Calculated properties

rVV10 predicts that germanium monotelluride [No. 166] has a mean density of states in a window of roughly ±0.4 eV centred on EF of 0.107 states/eV per atom.
DFT-PBEsol gives Rh4InSn6 [No. 121] an E_f of -0.42 eV per atom.
DFT-PBEsol gives S at the N position (S_N) in manganese carbodiimide [No. 166] (on 1 of 16 sublattice sites) (remark: doubtful: the moment doesn't fit the electron count, so bands are partly filled on this k-mesh) a theoretical HOMO-LUMO gap of 0.000 eV.
DFT-r2SCAN gives RbSbF3Br (010) [No. 2] (slab thickness = 6.8 Å) a VBM depth below vacuum of 6.18 eV.
PET-OMat-S (machine-learned potential) gives LaPtPdGa2 (100) [No. 129] (slab thickness = 8.6 Å) a γ_surf of 0.97 J/m².
DFT-r2SCAN predicts that layered perovskite distrontium ruthenate (100) (slab thickness = 9.6 Å) has a theoretical band gap of 0.00 eV.
DFT-r2SCAN predicts that Co at the Nb position (Co_Nb) in niobium(V) oxide [No. 2] (on 1 of 8 sublattice sites) has an a-axis length of 3.791 Å, a lattice parameter b of 3.973 Å, a lattice parameter c of 6.682 Å, an average bond length at the dopant site (6 nearest neighbors) of 1.913 Å and an atomic volume change ΔΩ/Ω0 of -1.724 %.
MACE-MPA-0+D3(BJ) (machine-learned potential) predicts that Sr4CaO5 [No. 87] has an E_f of -3.03 eV per atom.